## ordered CaBr<sub>0.5</sub>Cl<sub>3.5</sub> (P1)
rVV10 results
remark: doubtful: it includes the strain energy of another functional's geometry
ΔH<sub>mix</sub> relative to CaCl<sub>4</sub> (P-1) and CaBr<sub>4</sub> (P-1): 13.30 meV per atom